{"formula": "MgSe", "sg": "P4_222, no. 93", "xc": "DFT-r2SCAN", "total magnetic moment per atom [μB/atom]": 0.00}
{"formula": "Hf2VN4", "sg": "Fd-3m, no. 227", "xc": "DFT-r2SCAN", "total magnetic moment per atom [μB/atom]": 0.00}
{"formula": "Ir2Au3", "sg": "P-3m1, no. 164", "xc": "DFT-r2SCAN", "total magnetic moment per atom [μB/atom]": 0.00}
{"formula": "Sr3WP4", "sg": "R3m", "xc": "DFT-r2SCAN", "total magnetic moment per atom [μB/atom]": 0.00}
{"formula": "Mn3SnB", "sg": "Pm-3m, no. 221", "xc": "DFT-r2SCAN", "total magnetic moment per atom [μB/atom]": 2.05}
{"formula": "SrLaCrRuO6", "sg": "P2/c, no. 13", "xc": "DFT-r2SCAN", "total magnetic moment per atom [μB/atom]": 0.00}
{"formula": "ZrIrB2", "sg": "Pnma, no. 62", "xc": "DFT-r2SCAN", "total magnetic moment per atom [μB/atom]": 0.00}
{"formula": "K2SeI6", "sg": "I4/m, no. 87", "xc": "r2SCAN+rVV10", "total magnetic moment per atom [μB/atom]": 0.00}
{"formula": "Ca4HfAs4", "sg": "P21/c", "xc": "DFT-r2SCAN", "total magnetic moment per atom [μB/atom]": 0.00}
{"formula": "Mn4CoAu", "sg": "P4_2/mmc, no. 131", "xc": "DFT-r2SCAN", "total magnetic moment per atom [μB/atom]": 0.00}
{"formula": "CrRuO4", "sg": "I41md", "xc": "DFT-HSE06", "total magnetic moment per atom [μB/atom]": 0.33}
{"formula": "BiGeRuO7", "sg": "P1, no. 1", "xc": "r2SCAN+rVV10", "total magnetic moment per atom [μB/atom]": 0.00}